{"compound": "TlGeVCl6", "space_group": "P312, no. 149", "system": "neutral interstitial lithium atom, 27 atoms per supercell", "method": "r²SCAN+rVV10", "net spin moment of the cell [μB]": 7, "largest spin moment on one atom [μB]": 2.149}
{"compound": "KIBr6", "space_group": "P-1, no. 2", "system": "neutral interstitial hydrogen atom, 24 atoms per supercell", "method": "PBEsol", "net spin moment of the cell [μB]": 1, "largest spin moment on one atom [μB]": 0.401}
{"compound": "reidite (ZrSiO4)", "space_group": "I41/a", "system": "Cr substituting for Si, 1 in 8", "method": "r2SCAN", "net spin moment of the cell [μB]": 2, "largest spin moment on one atom [μB]": 1.604}
{"compound": "baddeleyite-type titanium dioxide", "space_group": "P2_1/c, no. 14", "system": "sodium substitutional on titanium, 1 in every 8 substituted", "method": "PBEsol+SOC", "net spin moment of the cell [μB]": 1.012, "largest spin moment on one atom [μB]": 0.526, "largest orbital moment on one atom, in size [μB]": 0.002}